Simulation summary

ordered Sr0.25Ca0.75 [C2/m, #12] by r2SCAN → worst-axis resistivity scaling figure of merit ρ_0 × λ 129 ×10⁻¹⁶ Ω m²
BaCu [Pnma, #62] by r2SCAN → worst-axis resistivity scaling figure of merit ρ_0 × λ 53.3 ×10⁻¹⁶ Ω m²
La3CuO [Cmcm, #63] by r2SCAN → worst-axis resistivity scaling figure of merit ρ_0 × λ 44.8 ×10⁻¹⁶ Ω m²
Y5Ta2C7 [Cmmm, #65] by r2SCAN → worst-axis resistivity scaling figure of merit ρ_0 × λ 231 ×10⁻¹⁶ Ω m²